compound, symmetry, case, method, remark, isotropic ⁹¹Zr HFCC [MHz]
monoclinic ZrO2, P21/c, "interstitial C, charge -1, spin 1/2, about C1 symmetry, nucleus: Zr with 7 O at 2.05 to 2.34 Å and 1 C at 2.47 Å, 2.47 Å from the atom with the most spin", r2SCAN on HSE06 geometries, this charge is never the stable one; the isotropic part is numerically unsure by about 3 MHz; the isotropic part lacks core polarization; in a test radical the isotropic part was over 25% off the all-electron value, 9.12